[r2SCAN+rVV10//rev-vdW-DF2] elementary step CCO* + * → C2* + O* on Pt(111) (remark: not checked against measurements): reaction energy E_rxn, non-interacting separate adsorbates = 2.06 eV
[rev-vdW-DF2//r2SCAN+rVV10] clean W(110) surface, reaction MoO2Cl2 → MoCl* + O* + O* + Cl* (in which further bonds part too), 1.13 nm² cell (remark: not checked against measurements; other bonds change too): annealed-surface reaction energy, separated reactants to adsorbed products = -5.58 eV
[HSE06-D3(BJ)//r2SCAN+rVV10] amorphous SiO₂ with 4.1 OH/nm², reaction Al(iBu)3 → AlC8H18* + C4H9* (Al(iBu)3 = triisobutylaluminium), 1.45 nm² cell (remark: not checked against measurements; one patch of a glass that a learned potential made; the slab has a lower form): annealed-surface reaction energy, separated reactants to adsorbed products = -2.05 eV
[rev-vdW-DF2] surface reaction SiH(ads) → H(ads) + Si(ads) on Ir(211) (remark: not checked against measurements): reaction energy E_rxn, non-interacting separate adsorbates = -0.36 eV
[ωB97M-V//r2SCAN+rVV10] hydrogen-passivated silicon (001) surface with 2×1 periodicity, reaction H* + H* → H2(g) (recombinative desorption) at the two atoms of one dimer (Si-H and C-H), 2.36 nm² cell (remark: not checked against measurements): E_rxn to fully separated products = 2.45 eV, pre-desorption reaction energy (to adsorbed products) = 2.39 eV, product desorption energy = 0.05 eV
[PBE0-D3(BJ) on r2SCAN+rVV10 geometries] borophosphosilicate glass with three B and two P to 14 Si (modelled as Si28B6P4O75), reaction Si-O + H2 → Si-H + H-O of one molecule with one Si-O bond, at one 1.6 Å bond picked for a low transition state, with the attacked Si bonded to 4 O, and the leaving O to 2 Si at an angle of 149° to the bond (remark: the same calculation in r2SCAN+rVV10 missed its lab check on reaction energies; the glass is a bond-switching model): reaction energy relative to the gas-phase molecule and the pristine glass (negative = exothermic) = 0.81 eV
[r2SCAN on r2SCAN+rVV10 geometries] a-HfAl₂O₅, reaction Al-O + NH3 → Al-NH2 + H-O of one molecule with one Al-O bond, at one 1.85 Å bond picked as typical, with the attacked Al bonded to 5 O, and the leaving O to 3 Al at angles of 100° and 131° to the bond (remark: the same calculation in r2SCAN+rVV10 missed its lab check on reaction energies; a learned potential made the glass; other bonds change too; the search is unsure in glasses with a metal): reaction energy relative to the gas-phase molecule and the pristine glass (negative = exothermic) = 1.98 eV
[ωB97M-V//r2SCAN+rVV10] amorphous Al2O3 with 7.2 OH per nm², reaction O-H* + HfCp(OMe)3 → O-Hf(C5H5)(OMe)2* + MeOH (HfCp(OMe)3 = (cyclopentadienyl)trimethoxohafnium), 1.11 nm² cell (remark: not checked against measurements; one patch of a glass that a learned potential made; the slab has a lower form): ΔE_rxn (separated reactants → adsorbed products) = -2.03 eV, energy of the separated products relative to the separated reactants = -1.72 eV, by-product desorption energy = 0.31 eV